Q: What does r2SCAN give for orthorhombic ZrSnSe4 (Cmmm)?
A: The D(E) averaged from about 0.2 eV below to about 0.2 eV above EF is 0.145 states/eV per atom.

Q: What does PBE give for orthorhombic HfVNbN3 (Imm2)?
A: The D(E) averaged from about 0.2 eV below to about 0.2 eV above EF is 0.430 states/eV per atom.

Q: What does GFN1-xTB (tight binding) give for Ge (Ia-3) (-2% biaxial strain in the (111) plane)?
A: The D(E) averaged from about 0.2 eV below to about 0.2 eV above EF is 0.194 states/eV per atom, the E(ε) − E(0) is 6.742 meV per atom and the direction-averaged in-plane stress σip (positive for tension) is -2.382 GPa.

Q: What does LDA give for PbCdSe2 (P4mm)?
A: The D(E) averaged from about 0.2 eV below to about 0.2 eV above EF is 0.192 states/eV per atom and the Fermi velocity averaged over the Fermi surface is 4.827 10⁵ m/s.

Task: estimate the PBEsol result for TiMoCN (P3m1) (-2.4% biaxial strain in the (10-10) plane) (remark: doubtful: the k-mesh, or the interpolation on it, may be too coarse).
Answer: D(E) averaged from about 0.2 eV below to about 0.2 eV above EF 0.355 states/eV per atom

Task: estimate the PBE result for HfTa4C5 (R-3m) (+0.5% biaxial strain in the (0001) plane).
Answer: D(E) averaged from about 0.2 eV below to about 0.2 eV above EF 0.273 states/eV per atom

Q: What does r2SCAN give for PtCoSi4 (P4/mmm)?
A: The D(E) averaged from about 0.2 eV below to about 0.2 eV above EF is 0.203 states/eV per atom.

Q: What does PBEsol give for Sr2CuAsO6 (Fm-3m)?
A: The D(E) averaged from about 0.2 eV below to about 0.2 eV above EF is 0.575 states/eV per atom.

Q: What does PBE give for hcp Ru (under 8 GPa pressure)?
A: The D(E) averaged from about 0.2 eV below to about 0.2 eV above EF is 0.780 states/eV per atom and the Fermi velocity averaged over the Fermi surface is 6.921 10⁵ m/s.

Task: estimate the r2SCAN result for GdZnTl (P63/mmc) (remark: doubtful).
Answer: D(E) averaged from about 0.2 eV below to about 0.2 eV above EF 0.380 states/eV per atom and spin polarization near EF -6.26 %

Q: What does r2SCAN give for tetragonal ordered Sr0.5Ca0.5AlO3 (P4/mmm) (uniaxial strain ∥ [001]: +1.5%, transverse dimensions constant)?
A: The D(E) averaged from about 0.2 eV below to about 0.2 eV above EF is 0.614 states/eV per atom.

Q: What does optB88-vdW give for LaAu3SiAl (P2/m) (-1.5% uniaxial strain along [100])?
A: The D(E) averaged from about 0.2 eV below to about 0.2 eV above EF is 0.389 states/eV per atom, the E(ε) − E(0) is 1.511 meV per atom and the σ (uniaxial, tension positive) is -1.707 GPa.

Task: estimate the PBE result for HfCoIr2Si4 (Pm) (-1.5% biaxial strain in the (001) plane).
Answer: D(E) averaged from about 0.2 eV below to about 0.2 eV above EF 0.368 states/eV per atom

Q: What does LDA give for CrFeB4 (P-6m2) (+2% uniaxial strain along [1-100])?
A: The D(E) averaged from about 0.2 eV below to about 0.2 eV above EF is 0.477 states/eV per atom.

Q: What does rev-vdW-DF2 give for trigonal InBNAs (P3m1) (under 0.5 GPa pressure)?
A: The D(E) averaged from about 0.2 eV below to about 0.2 eV above EF is 0.382 states/eV per atom.

Q: What does PBEsol give for monoclinic ordered CGe1.5Si1.5 (Cm)?
A: The D(E) averaged from about 0.2 eV below to about 0.2 eV above EF is 0.124 states/eV per atom.